* Sr6CaZr(BO3)6 in R-3, at 300 K: DFT-r2SCAN upper cut-off frequency enclosing 50% of the integrated spectral thermal conductivity κ(ω) for 100 nm grains 51 1/cm, upper cut-off frequency enclosing 90% of the integrated spectral thermal conductivity κ(ω) for 100 nm grains 247 1/cm
* orthorhombic Rb2NaAlAs2 in #72, at 300 kelvin: r²SCAN+rVV10 upper cut-off frequency enclosing 50% of the integrated spectral thermal conductivity κ(ω) for 100 nm grains 47 1/cm, upper cut-off frequency enclosing 90% of the integrated spectral thermal conductivity κ(ω) for 100 nm grains 178 1/cm
* hexagonal Ba3NiRu2O9 in #194, at 600 kelvin: r²SCAN+U upper cut-off frequency enclosing 50% of the integrated spectral thermal conductivity κ(ω) for 100 nm grains 65 1/cm, upper cut-off frequency enclosing 90% of the integrated spectral thermal conductivity κ(ω) for 100 nm grains 227 1/cm
* tetragonal Ag2GaBO4 in #82, at 300 kelvin: DFT-r2SCAN upper cut-off frequency enclosing 50% of the integrated spectral thermal conductivity κ(ω) for 100 nm grains 57 1/cm, upper cut-off frequency enclosing 90% of the integrated spectral thermal conductivity κ(ω) for 100 nm grains 196 1/cm
* tetragonal ordered Ba0.75Ca0.25F2 in #139, at 300 kelvin: DFT-r2SCAN upper cut-off frequency enclosing 50% of the integrated spectral thermal conductivity κ(ω) for 100 nm grains 55 1/cm, upper cut-off frequency enclosing 90% of the integrated spectral thermal conductivity κ(ω) for 100 nm grains 133 1/cm
* rhombohedral GaSiTe in #166, at 600 kelvin: r²SCAN+rVV10 upper cut-off frequency enclosing 50% of the integrated spectral thermal conductivity κ(ω) for 100 nm grains 67 1/cm, upper cut-off frequency enclosing 90% of the integrated spectral thermal conductivity κ(ω) for 100 nm grains 177 1/cm
* orthorhombic BaB4S7 in #31, at 300 kelvin: DFT-r2SCAN upper cut-off frequency enclosing 50% of the integrated spectral thermal conductivity κ(ω) for 100 nm grains 127 1/cm, upper cut-off frequency enclosing 90% of the integrated spectral thermal conductivity κ(ω) for 100 nm grains 320 1/cm
* orthorhombic CuZnPdO4 in #74, at 300 kelvin: DFT-r2SCAN upper cut-off frequency enclosing 50% of the integrated spectral thermal conductivity κ(ω) for 100 nm grains 89 1/cm, upper cut-off frequency enclosing 90% of the integrated spectral thermal conductivity κ(ω) for 100 nm grains 258 1/cm
* half-Heusler HoPtSb, at 600 kelvin: DFT-r2SCAN upper cut-off frequency enclosing 50% of the integrated spectral thermal conductivity κ(ω) for 100 nm grains 65 1/cm, upper cut-off frequency enclosing 90% of the integrated spectral thermal conductivity κ(ω) for 100 nm grains 135 1/cm
* trigonal Th2N2S in #164, at 600 kelvin: DFT-r2SCAN upper cut-off frequency enclosing 50% of the integrated spectral thermal conductivity κ(ω) for 100 nm grains 79 1/cm, upper cut-off frequency enclosing 90% of the integrated spectral thermal conductivity κ(ω) for 100 nm grains 172 1/cm
* orthorhombic BaLaON in #29, at 300 kelvin: DFT-r2SCAN upper cut-off frequency enclosing 50% of the integrated spectral thermal conductivity κ(ω) for 100 nm grains 63 1/cm, upper cut-off frequency enclosing 90% of the integrated spectral thermal conductivity κ(ω) for 100 nm grains 127 1/cm
* triclinic Cu2Mg7O9 in #2, at 600 kelvin: DFT-r2SCAN upper cut-off frequency enclosing 50% of the integrated spectral thermal conductivity κ(ω) for 100 nm grains 122 1/cm, upper cut-off frequency enclosing 90% of the integrated spectral thermal conductivity κ(ω) for 100 nm grains 398 1/cm
* monoclinic V3OF5 in #12, at 600 kelvin: r²SCAN+U upper cut-off frequency enclosing 50% of the integrated spectral thermal conductivity κ(ω) for 100 nm grains 99 1/cm, upper cut-off frequency enclosing 90% of the integrated spectral thermal conductivity κ(ω) for 100 nm grains 228 1/cm
* AgInSiSe4 in I-4, at 300 K: r²SCAN+rVV10 upper cut-off frequency enclosing 50% of the integrated spectral thermal conductivity κ(ω) for 100 nm grains 32 1/cm, upper cut-off frequency enclosing 90% of the integrated spectral thermal conductivity κ(ω) for 100 nm grains 65 1/cm
* InNbO4 in C2/m, at 600 K: DFT-r2SCAN upper cut-off frequency enclosing 50% of the integrated spectral thermal conductivity κ(ω) for 100 nm grains 87 1/cm, upper cut-off frequency enclosing 90% of the integrated spectral thermal conductivity κ(ω) for 100 nm grains 501 1/cm
* tetragonal silicon ditelluride (SiTe2) in #122, at 300 kelvin: r²SCAN+rVV10 upper cut-off frequency enclosing 50% of the integrated spectral thermal conductivity κ(ω) for 100 nm grains 41 1/cm, upper cut-off frequency enclosing 90% of the integrated spectral thermal conductivity κ(ω) for 100 nm grains 119 1/cm
* rhombohedral Ni2MnSnO6 in #146, at 600 kelvin: r²SCAN+U upper cut-off frequency enclosing 50% of the integrated spectral thermal conductivity κ(ω) for 100 nm grains 97 1/cm, upper cut-off frequency enclosing 90% of the integrated spectral thermal conductivity κ(ω) for 100 nm grains 221 1/cm
* monoclinic cesium chromium trichloride (CsCrCl3) in #15, at 300 kelvin: r²SCAN+U+rVV10 upper cut-off frequency enclosing 50% of the integrated spectral thermal conductivity κ(ω) for 100 nm grains 40 1/cm, upper cut-off frequency enclosing 90% of the integrated spectral thermal conductivity κ(ω) for 100 nm grains 129 1/cm
* trigonal FeScIrO6 in #163, at 300 kelvin: r²SCAN+U upper cut-off frequency enclosing 50% of the integrated spectral thermal conductivity κ(ω) for 100 nm grains 81 1/cm, upper cut-off frequency enclosing 90% of the integrated spectral thermal conductivity κ(ω) for 100 nm grains 265 1/cm
* tetragonal CrTiMoO6 in #102, at 300 kelvin: r²SCAN+U upper cut-off frequency enclosing 50% of the integrated spectral thermal conductivity κ(ω) for 100 nm grains 127 1/cm, upper cut-off frequency enclosing 90% of the integrated spectral thermal conductivity κ(ω) for 100 nm grains 292 1/cm
* orthorhombic Ba2ScAlTe5 in #36, at 300 kelvin: r²SCAN+rVV10 upper cut-off frequency enclosing 50% of the integrated spectral thermal conductivity κ(ω) for 100 nm grains 42 1/cm, upper cut-off frequency enclosing 90% of the integrated spectral thermal conductivity κ(ω) for 100 nm grains 105 1/cm
* rock-salt strontium sulfide in #225, at 300 kelvin: r²SCAN+rVV10 upper cut-off frequency enclosing 50% of the integrated spectral thermal conductivity κ(ω) for 100 nm grains 95 1/cm, upper cut-off frequency enclosing 90% of the integrated spectral thermal conductivity κ(ω) for 100 nm grains 152 1/cm
* triclinic ScSeS in #2, at 300 kelvin: DFT-r2SCAN upper cut-off frequency enclosing 50% of the integrated spectral thermal conductivity κ(ω) for 100 nm grains 73 1/cm, upper cut-off frequency enclosing 90% of the integrated spectral thermal conductivity κ(ω) for 100 nm grains 241 1/cm
* tetragonal KBS2O8 in #130, at 600 kelvin: DFT-r2SCAN upper cut-off frequency enclosing 50% of the integrated spectral thermal conductivity κ(ω) for 100 nm grains 75 1/cm, upper cut-off frequency enclosing 90% of the integrated spectral thermal conductivity κ(ω) for 100 nm grains 696 1/cm
* monoclinic magnesium nickel hydride, at 300 kelvin: DFT-r2SCAN upper cut-off frequency enclosing 50% of the integrated spectral thermal conductivity κ(ω) for 100 nm grains 81 1/cm, upper cut-off frequency enclosing 90% of the integrated spectral thermal conductivity κ(ω) for 100 nm grains 196 1/cm
* triclinic Rb4PbO4 in #2, at 300 kelvin: DFT-r2SCAN upper cut-off frequency enclosing 50% of the integrated spectral thermal conductivity κ(ω) for 100 nm grains 29 1/cm, upper cut-off frequency enclosing 90% of the integrated spectral thermal conductivity κ(ω) for 100 nm grains 95 1/cm
* brownmillerite Sr2MnGaO5, at 300 kelvin: r²SCAN+U upper cut-off frequency enclosing 50% of the integrated spectral thermal conductivity κ(ω) for 100 nm grains 79 1/cm, upper cut-off frequency enclosing 90% of the integrated spectral thermal conductivity κ(ω) for 100 nm grains 354 1/cm
* rhombohedral MnIn2SnO6 in #146, at 300 kelvin: r²SCAN+U upper cut-off frequency enclosing 50% of the integrated spectral thermal conductivity κ(ω) for 100 nm grains 81 1/cm, upper cut-off frequency enclosing 90% of the integrated spectral thermal conductivity κ(ω) for 100 nm grains 184 1/cm
* LiInW2O8 in C2/c, at 300 K: DFT-r2SCAN upper cut-off frequency enclosing 50% of the integrated spectral thermal conductivity κ(ω) for 100 nm grains 65 1/cm, upper cut-off frequency enclosing 90% of the integrated spectral thermal conductivity κ(ω) for 100 nm grains 310 1/cm
* rhombohedral cobalt orthogermanate (Co2GeO4) in #166, at 600 kelvin: r²SCAN+U upper cut-off frequency enclosing 50% of the integrated spectral thermal conductivity κ(ω) for 100 nm grains 109 1/cm, upper cut-off frequency enclosing 90% of the integrated spectral thermal conductivity κ(ω) for 100 nm grains 227 1/cm
* rhombohedral AcBrClF in #160, at 300 kelvin: r²SCAN+rVV10 upper cut-off frequency enclosing 50% of the integrated spectral thermal conductivity κ(ω) for 100 nm grains 50 1/cm, upper cut-off frequency enclosing 90% of the integrated spectral thermal conductivity κ(ω) for 100 nm grains 104 1/cm
* tetragonal BaMnPF in #129, at 600 kelvin: DFT-r2SCAN upper cut-off frequency enclosing 50% of the integrated spectral thermal conductivity κ(ω) for 100 nm grains 68 1/cm, upper cut-off frequency enclosing 90% of the integrated spectral thermal conductivity κ(ω) for 100 nm grains 172 1/cm